First-principles data

triclinic niobium trisulfide, (10-2) face, outermost layer S, subsurface half a layer of S, S, S, half a layer of Nb, S, S, S, half a layer of S and S, from the bulk band edges by r2SCAN+rVV10 -> electron affinity 4.36 eV
IrVGe [F-43m, #216], (311) face, outermost layer V, subsurface Ge, from the bulk band edges by HSE06 -> electron affinity 3.82 eV
PdMnTeO6 [P-31c, #163], (0001) face, outermost layer half a layer of Mn, subsurface 3 O, from the bulk band edges by r2SCAN+U -> electron affinity 4.97 eV
Na3NiH5 [Cmcm], (111) surface, ending in Na over Na and 2 H, from the bulk band edges by r²SCAN -> electron affinity 1.95 eV
Ge2Se3S [Cm, #8], (40-1) face, outermost layer Se, subsurface Se, from the bulk band edges by r2SCAN+rVV10 -> electron affinity 4.62 eV
AgCuAl2Se4 [I-42m], (001) surface, ending in Cu (out of AgCu) over 2 Se, from the bulk band edges by HSE06 -> electron affinity 3.69 eV
luzonite-type Ga3InN4, (110) face, outermost layer InGaN2, subsurface N, from the bulk band edges by HSE06 -> electron affinity 3.73 eV
X2-erbium monosilicate [C2/c, #15], (20-1) face, outermost layer O, subsurface O, from the bulk band edges by HSE06 (remark: 4f levels left out) -> electron affinity 1.08 eV
IrBa4O6 [R-3c, #167], (10-11) face, outermost layer O, subsurface 2 Ba, from the bulk band edges by r²SCAN -> electron affinity 1.46 eV
NiLaSb [F-43m, #216], (100) face, outermost layer LaSb, subsurface Ni, from the bulk band edges by HSE06 -> electron affinity 2.77 eV
Y2O2(CN2) (yttrium oxycyanamide) [P-3m1, #164], (10-10) face, outermost layer half a layer of CN2, subsurface YO, from the bulk band edges by r²SCAN -> electron affinity 1.60 eV
Ag2CdSiTeS3 [Cm], (111) surface, ending in S over Si, from the bulk band edges by r²SCAN -> electron affinity 4.46 eV